BaCdOS (space group P63mc, No. 186) was studied in mBJ, where its computed Eg^dir − Eg (mBJ) equals 0.00 eV.